Calculated properties

| formula | space group | method | average DOS within approximately ±0.4 eV of the Fermi level [states/eV per atom] |
|---|---|---|---|
| CdPbTe₂ | C2/m | DFT-r2SCAN | 0.125 |